DFT results

CrCu2BaS4 (I222) by r2SCAN -> mass per unit volume 4.09 g/cm^3
TaVP3O12 (R3c) by r2SCAN+U -> mass per unit volume 3.72 g/cm^3
SnCuBiSe3 (P21/m) by r2SCAN+rVV10 -> mass per unit volume 6.90 g/cm^3
AlCu3Ba4 (Pmm2) by r2SCAN -> mass per unit volume 4.82 g/cm^3
Ni2ZnSrF8 (Cmmm) by r2SCAN+U -> mass per unit volume 4.47 g/cm^3
SnGa3Cu4Ca2 (P-4m2) by r2SCAN -> mass per unit volume 6.01 g/cm^3
ZrGaLaO5 (C2/c) by r2SCAN -> mass per unit volume 5.63 g/cm^3
Sn2Au2Sb (Cc) by r2SCAN+rVV10 -> mass per unit volume 10.1 g/cm^3
AlSr (Pmmn) by r2SCAN -> mass per unit volume 3.14 g/cm^3 [measured: AlSr (phase not stated): density = 2.782 g/cm³ (X-ray density)]
Bi4PdRh3Sr2 (P-4m2) by r2SCAN+rVV10 -> mass per unit volume 9.82 g/cm^3
ZnMg4Ca2 (R-3m) by r2SCAN (remark: elastically unstable) -> mass per unit volume 2.27 g/cm^3
Ca2RhPd3Sb4 (P-4m2) by r2SCAN -> mass per unit volume 7.34 g/cm^3